Relaxed structures from a DFT study of these cases:
- an N dangling bond (backed by two Si) with added F near the interface of Si3N4 on the polar faces of GaN
- an N dangling bond (backed by two Si) near the interface of Si3N4 on the polar faces of GaN

They can include metastable forms and reference structures, such as a clean host or a free molecule. Learned potentials proposed many of the starting structures, and made any amorphous part.

A periodic cell (FGa75H20N146Si50), relaxed in r2SCAN:
292
Lattice="11.4786 0 0 -0.4415 11.4701 0 -0.2932 -0.2245 23.9293" pbc="T T T"
H 7.214 10.318 0.038
N 10.179 1.22 0.453
N 0.056 6.623 0.55
N 9.206 4.393 0.7
N 1.702 0.422 0.844
N 7.009 1.957 0.803
N 0.781 3.554 0.844
N 6.143 4.972 0.772
N 2.184 8.849 0.835
N 10.554 9.626 0.787
N 4.324 11.076 0.795
N 3.856 2.699 0.856
N 3.073 5.767 0.867
N 8.319 7.345 0.931
N 5.279 8.067 0.9
N 7.429 10.398 1.022
Ga 8.754 2.489 1.26
Ga 9.245 10.961 1.32
Ga 0.42 1.668 1.368
Ga 5.708 3.163 1.419
Ga 10.973 4.867 1.427
Ga 4.765 6.253 1.422
Ga 1.802 7.022 1.375
Ga 10.149 7.831 1.351
Ga 0.855 10.173 1.39
Ga 6.544 0.27 1.468
Ga 3.387 0.885 1.465
Ga 2.6 4.077 1.471
Ga 7.861 5.553 1.462
Ga 3.932 9.325 1.502
Ga 7.013 8.606 1.562
N 0.365 1.736 3.34
N 8.805 2.5 3.274
N 10.979 4.829 3.344
N 10.115 7.841 3.312
N 9.228 10.932 3.297
N 6.54 0.194 3.413
N 3.482 0.941 3.411
N 5.663 3.256 3.374
N 2.579 3.998 3.411
N 7.882 5.545 3.382
N 4.822 6.313 3.389
N 1.703 7.085 3.355
N 3.917 9.358 3.418
N 0.824 10.117 3.363
N 7.009 8.608 3.465
Ga 1.689 0.444 3.992
Ga 10.1 1.231 3.992
Ga 7.021 1.994 3.967
Ga 3.908 2.729 4.032
Ga 0.812 3.505 4.001
Ga 9.22 4.265 3.982
Ga 6.109 5.027 4.024
Ga 3.032 5.802 3.989
Ga -0.043 6.6 4.02
Ga 8.359 7.332 4.017
Ga 2.129 8.857 4.027
Ga 10.538 9.642 3.976
Ga 7.464 10.422 4.01
Ga 5.237 8.078 4.063
Ga 4.351 11.151 4.062
N 7.008 1.987 5.933
N 9.217 4.277 5.931
N 3.022 5.804 5.95
N 10.53 9.648 5.934
N 1.688 0.455 5.961
N 10.095 1.222 5.952
N 3.902 2.741 5.979
N 0.81 3.511 5.953
N 6.114 5.034 5.963
N -0.063 6.585 5.964
N 8.345 7.346 5.956
N 5.227 8.094 5.995
N 2.132 8.874 5.973
N 7.456 10.412 5.958
N 4.344 11.156 6.001
Ga 6.561 0.206 6.598
Ga 3.447 0.963 6.622
Ga 0.38 1.732 6.621
Ga 8.766 2.494 6.579
Ga 5.673 3.244 6.591
Ga 2.577 4.024 6.601
Ga 10.982 4.791 6.589
Ga 7.884 5.556 6.559
Ga 4.781 6.3 6.604
Ga 1.715 7.085 6.6
Ga 10.103 7.88 6.601
Ga 7.003 8.625 6.58
Ga 3.896 9.37 6.619
Ga 0.809 10.149 6.622
Ga 9.216 10.91 6.609
N 8.759 2.504 8.525
N 5.661 3.242 8.539
N 10.988 4.801 8.538
N 7.872 5.576 8.493
N 4.774 6.293 8.55
N 1.717 7.092 8.542
N 10.103 7.913 8.547
N 6.986 8.631 8.522
N 6.543 0.196 8.554
N 3.441 0.965 8.572
N 0.383 1.734 8.589
N 2.57 4.022 8.558
N 3.888 9.359 8.556
N 0.812 10.149 8.589
N 9.208 10.912 8.567
Ga 9.197 4.31 9.111
Ga 6.119 5.027 9.147
Ga -0.059 6.613 9.136
Ga 8.328 7.364 9.118
Ga 5.226 8.084 9.149
Ga 10.08 1.232 9.186
Ga 6.994 1.981 9.169
Ga 3.888 2.749 9.207
Ga 0.823 3.52 9.236
Ga 3.003 5.798 9.213
Ga 2.13 8.865 9.229
Ga 7.437 10.401 9.19
Ga 4.316 11.144 9.181
Ga 1.698 0.446 9.276
Ga 10.541 9.688 9.285
N 9.182 4.361 11.029
N 8.333 7.396 11.032
N 10.049 1.252 11.122
N 6.998 1.969 11.124
N 6.124 5.002 11.093
N -0.068 6.66 11.052
N 5.229 8.043 11.088
N 4.276 11.1 11.115
N 1.696 0.437 11.245
N 3.882 2.753 11.156
N 0.805 3.541 11.232
N 2.983 5.791 11.171
N 2.139 8.844 11.186
N 7.418 10.399 11.157
N 10.546 9.758 11.315
Ga 10.939 4.893 11.635
Ga 6.475 0.175 11.719
Ga 8.769 2.584 11.673
Ga 5.665 3.218 11.719
Ga 7.854 5.64 11.692
Ga 4.778 6.247 11.72
Ga 10.078 7.918 11.731
Ga 6.981 8.596 11.71
Ga 0.334 1.721 11.838
Ga 1.663 7.066 11.824
Ga 3.925 9.294 11.759
Ga 3.468 0.959 11.864
Ga 2.584 4.023 11.921
Ga 9.114 11.012 11.866
Ga 0.921 10.123 12.012
H 3.62 1.064 13.428
H 0.182 1.569 13.374
N 6.129 0.064 13.549
N 8.967 2.989 13.521
N 10.729 5.28 13.54
N 8.03 5.798 13.609
N 4.94 6.07 13.637
N 9.968 7.867 13.633
N 6.948 8.275 13.599
N 5.63 3.15 13.745
N 2.945 4.106 13.845
N 1.388 7.155 13.752
N 4.051 8.682 13.754
N 9.023 0.018 13.924
H 6.593 3.448 13.941
H -0.1 4.6 13.987
N 1.569 9.863 13.965
Si 9.117 4.615 14.058
Si 8.378 7.429 14.142
H 4.275 9.613 14.141
Si 5.469 7.585 14.204
Si 4.564 4.543 14.303
Si -0.245 6.874 14.255
H 0.289 2.781 14.381
Si 2.373 8.372 14.497
H 9.322 10.986 14.464
Si 5.664 1.397 14.611
Si 8.849 1.748 14.672
Si 6.959 11.209 14.652
N 0.367 3.559 15.046
N 7.306 1.435 15.291
Si 2.015 3.938 15.274
Si 0.905 10.672 15.254
N 1.367 0.912 15.429
N 9.122 4.377 15.733
N 10.659 10.645 15.667
N 4.962 0.376 15.941
N 4.34 1.754 15.908
N 10.04 1.877 15.931
N 5.697 7.613 15.914
N 8.473 7.814 15.864
N 4.685 4.51 16.029
N -0.379 6.776 16.012
N 6.65 10.161 15.958
Si 2.571 1.878 16.108
Si 10.522 3.513 16.167
N 2.816 8.072 16.184
Si -0.214 0.794 16.291
H 8.92 5.162 16.336
N 1.987 5.254 16.426
Si 7.053 8.553 16.45
Si 9.815 7.561 16.908
Si 4.377 7.882 16.92
N 1.287 10.046 16.852
Si 5.4 10.822 17.047
Si 4.804 3.112 17.068
H 6.672 1.95 17.192
Si 3.532 5.231 17.162
Si 0.517 5.761 17.157
Si -0.353 10.182 17.279
N 11.071 4.195 17.607
Si 2.547 9.234 17.572
N 4.313 9.527 17.575
N 2.436 1.527 17.815
N 6.021 2.321 17.896
H 6.841 5.987 17.867
N 10.334 8.89 17.944
N -0.203 0.283 17.988
N 4.141 6.559 18.046
F 3.248 0.341 18.095
N 3.616 3.84 18.125
N 9.421 6.409 18.106
N 7.13 8.699 18.173
N 6.998 0.036 18.279
H 8.834 2.099 18.585
N 0.622 6.732 18.594
Si 7.963 5.943 18.818
Si 2.722 2.727 19.015
Si 7.472 10.255 18.95
Si 10.093 3.85 19.075
N 9.672 2.168 19.16
Si 6.099 1.197 19.283
N 2.14 8.841 19.309
Si 10.393 0.642 19.445
N 8.392 4.382 19.365
Si 10.595 6.479 19.386
N 9.047 10.604 19.583
Si 6.533 8.047 19.733
Si 10.18 9.254 19.659
Si 4.316 6.208 19.796
Si 1.648 7.253 19.918
N 5.105 -0.111 20.038
N 1.366 3.034 20.012
N 3.902 2.215 20.094
N 10.969 4.945 20.085
N 5.459 4.821 20.164
N 2.596 5.818 20.232
N 7.537 6.8 20.278
N 9.938 7.737 20.336
N 4.917 7.85 20.254
N 6.701 9.652 20.367
N 2.194 0.303 20.515
N 6.48 2.414 20.512
Si 7.16 4.003 20.479
Si 1.162 4.652 20.636
N 0.034 9.852 20.615
Si 1.766 10.047 20.564
Si 3.837 0.669 20.819
Si 4.956 3.29 20.794
Si 4.844 9.683 20.833
Si 1.174 1.564 21.072
H -0.337 10.654 21.139
N 11.033 0.911 21.151
Si 8.739 7.328 21.493
H 0.233 8.207 21.525
N 0.761 7.334 21.558
N 3.189 9.861 21.666
Si 7.314 10.027 21.961
N 8.404 0.231 22.162
N 7.388 4.314 22.207
N 0.814 4.809 22.341
N 4.528 3.606 22.426
N 9.594 5.992 22.372
N 8.26 8.686 22.37
N 5.573 10.08 22.445
H 7.598 0.773 22.5
N 4.116 0.91 22.495
Si 9.835 1.231 22.514
N 10.146 3.011 22.528
N 1.705 2.271 22.556
H 5.479 6.095 22.558
Si -0.12 6.219 22.661
Si 8.998 4.378 22.858
Si 5.796 4.709 22.955
Si 4.095 10.797 22.978
Si 3.45 2.373 23.069
Si 0.408 3.329 23.052
H 1.949 8.62 23.743
H 10.184 9.38 23.696
H 5.024 7.901 23.81
H 7.974 7.293 23.851

A periodic cell (FGa75H20N146Si50), relaxed in HSE06:
292
Lattice="11.4786 0 0 -0.4415 11.4701 0 -0.2932 -0.2245 23.9293" pbc="T T T"
H 7.224 10.315 0.033
N 10.165 1.236 0.45
N 0.03 6.635 0.539
N 9.184 4.409 0.686
N 6.997 1.967 0.824
N 0.761 3.575 0.844
N 6.13 4.981 0.758
N 2.169 8.861 0.841
N 10.541 9.641 0.792
N 4.312 11.085 0.798
N 1.691 0.438 0.866
N 3.843 2.722 0.854
N 3.056 5.78 0.885
N 8.307 7.361 0.929
N 5.267 8.079 0.905
N 7.42 10.406 1.018
Ga 8.743 2.503 1.257
Ga 9.233 10.976 1.321
Ga 0.406 1.686 1.364
Ga 5.696 3.176 1.416
Ga 10.949 4.882 1.418
Ga 4.754 6.262 1.418
Ga 1.78 7.034 1.368
Ga 10.135 7.845 1.352
Ga 0.843 10.187 1.396
Ga 6.535 0.274 1.465
Ga 3.381 0.903 1.461
Ga 2.582 4.089 1.475
Ga 7.844 5.566 1.454
Ga 3.919 9.335 1.505
Ga 7.001 8.618 1.565
N 0.355 1.745 3.341
N 8.799 2.508 3.274
N 10.966 4.837 3.339
N 10.107 7.849 3.314
N 9.221 10.941 3.301
N 6.535 0.198 3.414
N 3.478 0.949 3.411
N 5.656 3.264 3.375
N 2.57 4.003 3.415
N 7.875 5.552 3.376
N 4.817 6.318 3.388
N 1.691 7.092 3.355
N 3.91 9.364 3.422
N 0.815 10.125 3.369
N 7.004 8.614 3.468
Ga 1.683 0.454 3.987
Ga 10.092 1.239 3.994
Ga 7.015 1.999 3.962
Ga 3.902 2.736 4.031
Ga 0.801 3.513 4
Ga 9.211 4.271 3.982
Ga 6.104 5.032 4.023
Ga 3.025 5.809 3.982
Ga -0.052 6.604 4.018
Ga 8.352 7.335 4.017
Ga 2.121 8.863 4.026
Ga 10.53 9.649 3.978
Ga 7.458 10.428 4.012
Ga 5.231 8.083 4.062
Ga 4.345 11.158 4.062
N 7.008 1.988 5.934
N 9.214 4.276 5.934
N 3.022 5.806 5.948
N 10.528 9.647 5.937
N 1.688 0.458 5.961
N 10.093 1.224 5.957
N 3.902 2.743 5.981
N 0.808 3.512 5.955
N 6.116 5.033 5.964
N -0.067 6.583 5.964
N 8.343 7.343 5.958
N 5.228 8.095 5.994
N 2.13 8.874 5.973
N 7.455 10.413 5.963
N 4.344 11.159 6.004
Ga 6.561 0.209 6.6
Ga 3.446 0.965 6.621
Ga 0.38 1.732 6.621
Ga 8.763 2.493 6.585
Ga 5.674 3.244 6.592
Ga 2.577 4.024 6.598
Ga 10.978 4.789 6.591
Ga 7.884 5.553 6.565
Ga 4.784 6.299 6.6
Ga 1.712 7.084 6.593
Ga 10.102 7.877 6.601
Ga 7.005 8.623 6.578
Ga 3.895 9.37 6.613
Ga 0.808 10.151 6.618
Ga 9.216 10.911 6.61
N 8.759 2.496 8.537
N 5.667 3.236 8.543
N 10.99 4.79 8.542
N 7.879 5.563 8.502
N 4.788 6.286 8.546
N 1.716 7.085 8.534
N 6.997 8.625 8.522
N 6.549 0.193 8.562
N 3.446 0.964 8.576
N 0.388 1.727 8.593
N 2.577 4.018 8.557
N 10.107 7.902 8.55
N 3.893 9.353 8.552
N 0.816 10.145 8.588
N 9.215 10.908 8.57
Ga 9.204 4.299 9.127
Ga -0.055 6.599 9.137
Ga 8.334 7.352 9.121
Ga 5.234 8.079 9.141
Ga 10.086 1.226 9.191
Ga 6.993 1.978 9.185
Ga 3.897 2.748 9.213
Ga 0.833 3.514 9.236
Ga 6.127 5.015 9.157
Ga 3.013 5.799 9.197
Ga 2.134 8.855 9.216
Ga 7.444 10.394 9.186
Ga 4.319 11.138 9.175
Ga 1.705 0.44 9.275
Ga 10.545 9.676 9.281
N 8.342 7.372 11.036
N 10.063 1.24 11.131
N 9.197 4.336 11.051
N 6.14 4.979 11.11
N 3.006 5.802 11.141
N -0.063 6.631 11.056
N 5.247 8.039 11.078
N 4.281 11.086 11.111
N 6.993 1.959 11.152
N 3.895 2.752 11.168
N 0.828 3.528 11.231
N 2.146 8.825 11.171
N 7.431 10.389 11.156
N 1.714 0.421 11.252
N 10.553 9.736 11.312
Ga 10.958 4.864 11.648
Ga 6.48 0.153 11.706
Ga 8.774 2.56 11.694
Ga 7.87 5.618 11.714
Ga 4.797 6.244 11.71
Ga 10.088 7.892 11.731
Ga 6.998 8.581 11.704
Ga 3.93 9.273 11.744
Ga 0.354 1.709 11.838
Ga 5.665 3.212 11.768
Ga 1.671 7.047 11.813
Ga 3.485 0.955 11.853
Ga 2.605 4.052 11.912
Ga 9.13 10.997 11.86
Ga 0.929 10.097 11.995
H 3.718 1.099 13.435
H 0.217 1.524 13.383
N 6.129 0.014 13.542
N 8.948 2.944 13.546
N 10.787 5.194 13.58
N 8.079 5.765 13.63
N 5.018 6.083 13.609
N 9.987 7.81 13.628
N 6.979 8.27 13.593
N 1.391 7.113 13.736
N 4.054 8.664 13.736
N 2.946 4.286 13.788
N 9.037 -0.008 13.93
N 5.575 3.119 13.879
N 1.555 9.792 13.932
H -0.027 4.53 14.001
H 6.542 3.389 14.094
Si 9.151 4.565 14.076
Si 8.394 7.405 14.149
H 4.256 9.595 14.125
Si 5.493 7.595 14.195
Si -0.229 6.828 14.261
H 0.446 2.658 14.449
Si 4.546 4.636 14.367
Si 2.377 8.32 14.475
H 9.336 10.972 14.486
Si 5.654 1.339 14.574
Si 6.976 11.168 14.616
Si 8.857 1.707 14.707
N 0.544 3.402 15.143
Si 2.153 3.941 15.25
Si 0.86 10.548 15.229
N 7.282 1.364 15.291
N 1.525 0.757 15.479
N 9.203 4.317 15.743
N 10.643 10.65 15.662
N 3.303 2.765 15.842
N 4.675 0.477 15.867
N 10.116 1.833 15.903
N 5.696 7.634 15.904
N 8.461 7.843 15.857
N 6.591 10.167 15.922
N -0.402 6.775 16.009
Si 3.044 1.171 16.144
N 4.69 4.802 16.102
Si 10.614 3.457 16.169
N 2.815 8.016 16.157
Si -0.09 0.792 16.278
H 9.039 5.103 16.355
N 1.942 5.263 16.397
Si 7.034 8.579 16.439
N 1.224 9.904 16.82
Si 9.796 7.57 16.897
Si 4.376 7.918 16.894
Si 5.276 10.861 16.91
Si 4.49 3.306 16.998
H 6.41 2.066 17.095
Si 3.435 5.388 17.205
Si 0.486 5.752 17.151
Si -0.386 10.18 17.28
N 4.239 9.571 17.492
N 11.074 4.208 17.609
Si 2.497 9.162 17.576
N 5.659 2.334 17.733
N 2.722 1.374 17.837
H 6.814 6.039 17.848
N 10.269 8.908 17.931
N -0.126 0.301 17.99
N 9.404 6.417 18.091
N 4.065 6.688 18.102
N 6.829 0.108 18.179
N 3.459 3.993 18.21
N 7.077 8.764 18.154
F 3.044 0.098 18.375
N 0.603 6.751 18.581
H 8.75 2.134 18.696
Si 7.934 5.98 18.801
Si 7.365 10.356 18.884
Si 2.691 2.712 18.977
Si 10.07 3.885 19.047
N 9.673 2.203 19.112
Si 5.895 1.262 19.179
N 8.364 4.417 19.344
N 2.114 8.851 19.327
Si 10.388 0.677 19.411
Si 10.573 6.508 19.375
N 8.98 10.677 19.492
Si 10.104 9.293 19.63
Si 6.509 8.113 19.719
Si 4.278 6.272 19.823
Si 1.606 7.271 19.929
N 5.041 -0.084 20.041
N 1.33 3.02 19.992
N 3.865 2.226 20.094
N 10.946 4.971 20.071
N 5.424 4.886 20.171
N 2.564 5.863 20.269
N 7.504 6.846 20.251
N 9.899 7.77 20.315
N 4.904 7.914 20.273
N 6.661 9.734 20.33
N 6.417 2.474 20.371
Si 7.117 4.042 20.441
N 2.146 0.318 20.619
Si 1.138 4.66 20.616
N -0.024 9.892 20.566
Si 1.721 10.066 20.579
Si 4.907 3.34 20.753
Si 4.806 9.725 20.827
Si 3.796 0.689 20.858
N 10.993 0.935 21.144
Si 1.135 1.595 21.09
H -0.384 10.696 21.093
N 0.697 7.364 21.544
Si 8.7 7.362 21.469
H 0.148 8.22 21.491
N 3.159 9.886 21.678
Si 7.28 10.075 21.929
N 8.379 0.265 22.164
N 7.365 4.303 22.177
N 0.778 4.832 22.323
N 8.218 8.726 22.333
N 4.512 3.622 22.405
N 9.551 6.018 22.358
N 5.551 10.115 22.433
H 7.575 0.803 22.501
N 4.103 0.937 22.52
Si 9.813 1.253 22.509
N 10.127 3.031 22.531
N 1.683 2.313 22.562
H 5.479 6.109 22.556
Si -0.164 6.236 22.642
Si 8.973 4.393 22.84
Si 5.782 4.714 22.935
Si 4.075 10.816 22.98
Si 3.432 2.401 23.066
Si 0.383 3.36 23.053
H 10.177 9.399 23.703
H 7.964 7.303 23.849
H 5.013 7.915 23.817
H 1.935 8.641 23.751

A periodic cell (FGa75H20N146Si50, charge -1, net moment 1 μB), relaxed in HSE06:
292
Lattice="11.4786 0 0 -0.4415 11.4701 0 -0.2932 -0.2245 23.9293" pbc="T T T"
H 7.209 10.327 0.03
N 10.158 1.256 0.444
N 0.011 6.659 0.56
N 9.172 4.426 0.691
N 6.114 5.001 0.746
N 6.992 1.987 0.823
N 3.835 2.745 0.849
N 2.161 8.88 0.836
N 10.531 9.657 0.79
N 4.305 11.128 0.795
N 1.682 0.455 0.867
N 0.746 3.595 0.854
N 3.043 5.798 0.891
N 8.293 7.378 0.93
N 5.256 8.102 0.897
N 7.41 10.424 1.014
Ga 8.739 2.518 1.25
Ga 9.224 10.995 1.311
Ga 0.396 1.702 1.36
Ga 5.688 3.196 1.407
Ga 10.935 4.902 1.425
Ga 7.828 5.58 1.448
Ga 4.744 6.281 1.409
Ga 1.769 7.054 1.367
Ga 10.12 7.864 1.357
Ga 0.835 10.203 1.391
Ga 6.528 0.295 1.461
Ga 3.371 0.93 1.458
Ga 2.57 4.105 1.473
Ga 3.911 9.367 1.487
Ga 6.991 8.636 1.559
N 0.349 1.751 3.339
N 8.795 2.513 3.272
N 10.959 4.844 3.344
N 10.098 7.857 3.317
N 9.215 10.948 3.295
N 6.532 0.206 3.41
N 3.472 0.959 3.408
N 5.65 3.271 3.369
N 2.563 4.01 3.413
N 7.867 5.558 3.371
N 4.812 6.326 3.382
N 1.684 7.101 3.354
N 3.906 9.376 3.409
N 0.809 10.132 3.364
N 6.998 8.623 3.463
Ga 1.678 0.461 3.983
Ga 10.087 1.244 3.993
Ga 7.011 2.007 3.958
Ga 3.898 2.744 4.029
Ga 0.795 3.517 3.998
Ga 9.203 4.276 3.98
Ga 6.098 5.038 4.017
Ga 3.019 5.815 3.975
Ga -0.059 6.611 4.018
Ga 8.344 7.34 4.014
Ga 2.118 8.871 4.018
Ga 10.524 9.657 3.975
Ga 7.455 10.436 4.008
Ga 5.225 8.092 4.053
Ga 4.341 11.167 4.056
N 7.007 1.984 5.93
N 9.21 4.269 5.929
N 3.021 5.799 5.939
N 10.524 9.644 5.932
N 1.687 0.454 5.956
N 10.091 1.218 5.956
N 3.902 2.739 5.976
N 0.806 3.505 5.95
N 6.115 5.027 5.956
N -0.071 6.577 5.961
N 8.34 7.337 5.952
N 5.227 8.092 5.985
N 2.129 8.871 5.964
N 7.455 10.411 5.957
N 4.344 11.157 5.996
Ga 6.561 0.204 6.6
Ga 3.446 0.96 6.62
Ga 0.379 1.725 6.623
Ga 8.762 2.487 6.588
Ga 5.673 3.238 6.593
Ga 2.575 4.017 6.595
Ga 10.975 4.779 6.587
Ga 7.883 5.546 6.564
Ga 4.784 6.292 6.589
Ga 1.711 7.078 6.584
Ga 10.099 7.874 6.598
Ga 7.006 8.621 6.573
Ga 3.895 9.367 6.605
Ga 0.806 10.146 6.613
Ga 9.215 10.905 6.615
N 8.762 2.478 8.538
N 5.67 3.219 8.541
N 2.578 3.997 8.549
N 10.989 4.764 8.533
N 7.883 5.546 8.497
N 4.794 6.267 8.529
N 1.716 7.065 8.52
N 10.106 7.888 8.541
N 7.006 8.614 8.511
N 3.898 9.342 8.537
N 6.555 0.18 8.558
N 3.45 0.948 8.571
N 0.391 1.708 8.592
N 0.815 10.128 8.575
N 9.217 10.89 8.572
Ga 9.205 4.28 9.135
Ga -0.061 6.576 9.119
Ga 8.335 7.334 9.123
Ga 5.243 8.062 9.12
Ga 10.091 1.207 9.198
Ga 6.996 1.963 9.194
Ga 3.9 2.731 9.219
Ga 0.836 3.494 9.241
Ga 6.132 4.998 9.159
Ga 3.02 5.778 9.184
Ga 2.137 8.839 9.199
Ga 7.447 10.38 9.198
Ga 4.326 11.125 9.175
Ga 1.71 0.416 9.277
Ga 10.551 9.658 9.289
N -0.08 6.591 11.026
N 8.346 7.34 11.033
N 5.267 8.012 11.037
N 10.074 1.207 11.135
N 9.199 4.304 11.057
N 6.15 4.954 11.105
N 3.017 5.77 11.119
N 2.158 8.793 11.137
N 4.295 11.069 11.105
N 1.722 0.38 11.242
N 7.001 1.94 11.158
N 3.903 2.728 11.169
N 0.834 3.495 11.235
N 7.435 10.37 11.167
N 10.565 9.704 11.315
Ga 6.481 0.138 11.732
Ga 8.786 2.527 11.708
Ga 10.96 4.832 11.659
Ga 7.876 5.589 11.736
Ga 4.807 6.232 11.694
Ga 10.091 7.859 11.732
Ga 7.003 8.552 11.707
Ga 3.949 9.246 11.71
Ga 0.37 1.668 11.842
Ga 5.67 3.192 11.783
Ga 1.659 7.009 11.753
Ga 3.486 0.926 11.864
Ga 2.613 4.029 11.92
Ga 9.143 10.964 11.873
Ga 0.958 10.049 12.02
H 3.663 1.058 13.433
H 0.256 1.444 13.385
N 6.143 0.055 13.574
N 9.003 2.89 13.555
N 10.794 5.146 13.591
N 5.039 6.078 13.577
N 1.359 7.036 13.639
N 9.984 7.763 13.62
N 6.997 8.234 13.584
N 4.104 8.657 13.625
N 8.093 5.713 13.657
N 2.954 4.257 13.792
N 5.596 3.125 13.893
N 1.62 9.681 13.913
N 9.068 -0.046 13.953
H -0.011 4.485 14.006
H 6.559 3.413 14.098
Si 9.175 4.512 14.095
H 4.226 9.579 14.06
Si -0.225 6.789 14.25
Si 8.396 7.371 14.162
Si 5.495 7.591 14.202
Si 4.548 4.653 14.357
Si 2.452 8.151 14.376
H 0.462 2.575 14.451
H 9.357 10.911 14.497
Si 5.694 1.371 14.638
Si 6.996 11.177 14.633
Si 8.924 1.673 14.743
N 0.568 3.325 15.134
N 7.337 1.369 15.321
Si 2.158 3.9 15.262
Si 0.99 10.402 15.264
N 1.645 0.613 15.532
N 10.758 10.549 15.667
N 9.236 4.221 15.756
N 2.995 7.581 15.848
N 4.706 0.525 15.936
N 10.201 1.742 15.933
N 3.374 2.78 15.852
N 5.712 7.666 15.907
N 8.464 7.843 15.862
N 6.614 10.182 15.936
N -0.415 6.758 16.006
N 4.686 4.875 16.071
Si 10.668 3.384 16.198
Si 0.022 0.696 16.296
Si 3.047 1.201 16.298
H 9.053 4.99 16.385
N 1.873 5.184 16.397
Si 7.035 8.582 16.449
Si 4.293 7.935 16.808
N 1.31 9.612 16.819
Si 9.79 7.556 16.901
Si 5.294 10.877 16.901
Si 4.485 3.437 17.039
H 6.364 2.121 17.096
Si 3.393 5.566 17.077
Si 0.469 5.746 17.16
Si -0.29 10.057 17.274
N 4.222 9.558 17.404
N 11.066 4.208 17.625
N 2.303 1.83 17.71
N 5.635 2.405 17.752
H 6.805 6.043 17.858
Si 2.574 9.636 17.948
N -0.049 0.19 18.003
N 10.264 8.879 17.959
N 9.393 6.407 18.099
N 4.029 6.775 18.099
N 6.805 0.131 18.189
N 3.496 4.195 18.227
N 7.078 8.791 18.164
F 2.596 11.193 18.302
H 8.835 2.107 18.564
N 0.602 6.765 18.602
Si 7.923 5.981 18.815
Si 2.641 2.915 18.937
Si 7.358 10.382 18.888
N 9.716 2.189 19.064
Si 10.074 3.892 19.058
Si 5.861 1.301 19.17
Si 10.429 0.661 19.38
N 8.357 4.412 19.36
Si 10.561 6.529 19.38
N 2.102 8.928 19.485
N 8.977 10.695 19.494
Si 10.095 9.312 19.647
Si 6.491 8.143 19.718
Si 4.25 6.294 19.779
N 5 -0.061 20.032
N 3.842 2.288 20.006
Si 1.593 7.314 19.954
N 1.338 3.119 20.054
N 10.919 4.998 20.094
N 5.429 4.92 20.183
N 2.552 5.921 20.317
N 7.488 6.872 20.254
N 9.885 7.785 20.326
N 4.886 7.953 20.282
N 6.644 9.767 20.334
N 6.387 2.486 20.39
Si 7.101 4.047 20.448
N 2.127 0.364 20.612
Si 4.88 3.378 20.731
Si 1.119 4.733 20.655
N -0.072 9.919 20.666
Si 1.678 10.117 20.722
Si 3.768 0.769 20.807
Si 4.784 9.751 20.849
N 10.992 0.984 21.131
Si 1.131 1.66 21.081
H -0.45 10.74 21.149
Si 8.678 7.389 21.471
H 0.109 8.246 21.515
N 0.667 7.396 21.576
N 3.136 9.916 21.765
Si 7.269 10.111 21.924
N 8.377 0.298 22.155
N 7.351 4.316 22.185
N 8.2 8.757 22.337
N 4.478 3.665 22.388
N 0.754 4.876 22.36
N 9.524 6.049 22.38
N 5.546 10.172 22.439
H 7.571 0.843 22.476
N 4.093 0.994 22.483
Si 9.81 1.284 22.488
N 10.115 3.06 22.535
N 1.664 2.342 22.58
H 5.474 6.145 22.558
Si -0.194 6.271 22.663
Si 8.956 4.418 22.843
Si 5.763 4.743 22.916
Si 4.066 10.878 22.975
Si 3.414 2.44 23.058
Si 0.367 3.391 23.062
H 1.929 8.658 23.746
H 10.165 9.409 23.701
H 5.005 7.934 23.809
H 7.957 7.318 23.85
